Simulation summary

[r2SCAN] trigonal V2FeBaAgNaO8 in P3m1: volume per atom = 13 Å3/atom